Calculations on Ca<sub>2</sub>Ir<sub>4</sub>CdSi<sub>3</sub> (space group P-4m2) with PBEsol (remark: without LO-TO splitting) yield a highest optical phonon frequency at Γ of 472 1/cm.
With LDA, we obtain for Rh<sub>2</sub>CoPb (space group I4/mmm) (remark: without LO-TO splitting) a highest optical phonon frequency at Γ of 216 1/cm.
With HSE06, we obtain for Hg<sub>2</sub>PoTe (space group P4/mmm) (+2% uniaxial strain along [110]) (remark: without LO-TO splitting) a highest optical phonon frequency at Γ of 103 1/cm.
Calculations on Ru3Rh3Al2 (space group Pmmm) with HSE06 (remark: without LO-TO splitting) yield a highest optical phonon frequency at Γ of 295 1/cm.